DFT results

- AuAl [P21/m], rearranged defect that replaces one Au with C, cell with β = 92°: r2SCAN + defect scattering theory (remark: not checked against measurements; less reliable, as a host atom has left its site; another form may be the real one) orientationally averaged specific residual resistivity (dilute limit) 26.0 μΩ cm per at.%, specific residual resistivity along the a axis (dilute limit) 38.7 μΩ cm per at.%, dρ_0,b/dc (c → 0) 24.5 μΩ cm per at.%, residual resistivity increase per at.% of defects along [001], dilute limit 14.6 μΩ cm per at.%
- aqueous cleavage of the Sn-O bond of Sn(OH)3-OIn(OH)2(H2O) (a cluster model of an oxide of In, Ga, Zn or Sn, such as IGZO or ITO) by acid hydrolysis with H3O⁺, 3 further explicit waters, etchant at 1 mol/L, hydrolysis: ωB97M-V/C-PCM//B3LYP-D4 (remark: this method missed its lab check; the change with temperature is unreliable; the metal has fewer neighbors than in many solids, so may react far more easily than its film; the metal may hold too few waters; ωB97M-V's barriers on metals are below measured ones; forms with a further bridge, which can be much lower, were left out) log10(k_Eyring/s⁻¹) per bond at 80 °C with 1 mol/L etchant 4.7, log10(k_Eyring/s⁻¹) per bond at 160 °C with 1 mol/L etchant 6.1